First-principles data

| compound | space group | case | theory | remark | result |
|---|---|---|---|---|---|
| Zr-Nb-Cu compound Zr3NbCu2 | P4/mmm, tetragonal | (101) facet, slab thickness = 9.3 Å | DFT-HSE06 | - | work function Φ 3.57 eV |
| ordered Sn0.1875Ge0.8125 | Cm, monoclinic | neutral Ge vacancy (site 7 of 13), 48 atoms/cell | r²SCAN+SOC | doubtful: a label or description may not fit the structure that was computed | DOS near EF (about ±0.4 eV) 0.155 states/eV per atom |
| (110) CaAg2TeSe4 surface | Imma, orthorhombic | slab thickness = 8.5 Å | r²SCAN+rVV10 | doubtful: it includes the strain energy of another functional's geometry | γ_surf 0.42 J m-2 |
| ordered Cu2ZnSnSe1.5S0.5Te2 | Cm, monoclinic | - | DFT-PBEsol | - | volume 24.8 Å³/atom |
| Ti4InC2P | P-6m2, hexagonal | Ta substituting for Ti (site 2 of 2), 1-in-16 replacement | DFT-PBEsol | - | substitution energy E_sub 0.22 eV |
| In-Ni-Bi compound InNiBi | F-43m, cubic | (110) facet, slab thickness = 6.7 Å | DFT (LDA) | - | work function Φ 4.42 eV |
| Ir4Cu | I4/m | Au substituting for Cu, 1 in 8 | DFT-HSE06 | - | DOS near EF (about ±0.4 eV) 0.652 states/eV per atom |
| BaMgO2 | Pnma | (010) surface, 5.2 Å film | HISS | - | theoretical band gap 3.75 eV |
| Co-Ni-Cu-Al compound CoNiCu3Al5 | P4mm, tetragonal | - | rMS-RPBEl | - | DOS near EF (about ±0.4 eV) 0.217 states/eV per atom; spin polarization around the Fermi energy 8.20 %; largest on-site spin moment 0.760 μ_B |
| Hf4BiAsP2 | P-6m2, hexagonal | Ti substituting for Hf (3-fold site), 1-in-16 replacement | DFT-HSE06 | - | DOS near EF (about ±0.4 eV) 0.217 states/eV per atom |
| Ir-Co-Zn compound Ir2CoZn | R3m, rhombohedral | (11-20) facet, slab thickness = 4.0 Å | PBEsol+DMFT | - | highest long-lived on-site d-electron moment in the paramagnetic (PM) phase 1.348 μ_B; largest equal-time local magnetic moment of any d shell 1.785 μ_B; QP mass enhancement 3.162 |
| Ta-Mo-Fe compound Ta5Mo4Fe | P4/mmm, tetragonal | neutral Mo vacancy (8-fold site), 40 atoms/cell | DFT-r2SCAN | - | DOS near EF (about ±0.4 eV) 0.747 states/eV per atom; spin polarization around the Fermi energy 5.86 %; total spin magnetic moment of the cell 3.603 μ_B; largest on-site spin moment 1.836 μ_B |
| Ag-Cu-Al compound AgCu2Al4 | R-3m, rhombohedral | Hg substituting for Al (next to 12 Al), 1-in-16 replacement | DFT-PBEsol | - | substitution energy E_sub 0.48 eV |
| ZnV2O4 (zinc vanadium oxide) | R3m, rhombohedral | neutral Zn vacancy (4-fold site), 28 atoms/cell | DFT-r2SCAN | - | total spin magnetic moment of the cell 14 μ_B; largest on-site spin moment 1.614 μ_B |
| NaAu3HfTe4 (sodium gold hafnium telluride) | P-43m, cubic | neutral Hf vacancy, vs. pure elements, 36 atoms/cell | SevenNet-0 (machine-learned potential) | - | formation enthalpy 2.27 eV |
| Y2SSe2 | R3m, rhombohedral | - | r²SCAN+D3(BJ) | doubtful | electron effective mass m* 0.72 m_0 |